Task: estimate the r²SCAN result for a neutral Zn-on-Zr antisite in ZrMoZn4 (F-43m) (24-atom cell).
Answer: electronic density of states near the Fermi level (within about 0.4 eV) 0.650 states/eV per atom

Q: What does PBEsol give for the (1 1 0) face of cubic Ag2LaY (Fm-3m) (13.0 Å film)?
A: The workfunction is 3.0 eV.